First-principles data

Fe(CO₃)(O₂) (space group P1, No. 1) was studied in HSE06, where its calculated band gap equals 2.96 eV.
Within HSE06, SrAsS3 (space group P1) is found to have a calculated band gap of 2.53 eV.
Within HSE06, AlCr3VTe8 (space group R3m) is found to have a calculated band gap of 0.00 eV.
La₂PtN₂ (space group I4/mmm, No. 139) was studied in HSE06, where its calculated band gap equals 0.18 eV.
Within r²SCAN, NiPt₅Zn₂ (space group Pbam, No. 55) is found to have a calculated band gap of 0.00 eV.
C₁₈H₂₆N₂O₁₄S₂ (space group P1̄, No. 2) was studied in HSE06, where its calculated band gap equals 4.12 eV.
C₁₀H₈CdCl₄N₂ (space group P2₁/c, No. 14) was studied in HSE06, where its calculated band gap equals 4.69 eV.
Within HSE06, NaTiVO₅ (space group C2/c, No. 15) is found to have a calculated band gap of 3.85 eV.
Within HSE06, ZnInCrS₄ (space group Imma, No. 74) is found to have a calculated band gap of 2.36 eV.
Within r²SCAN+rVV10, Pb₅SnS₆ (space group C2/m, No. 12) is found to have a calculated band gap of 0.30 eV.
Ag5TeO5 (space group C2/m) was studied in r²SCAN, where its calculated band gap equals 0.00 eV.
Within HSE06, Eu2VO4(CO3) (space group P-1) is found to have a calculated band gap of 0.13 eV.